We ran PBE on In3BN4 [Pm, no. 6] and found that its calculated smallest direct gap is 0.242 eV.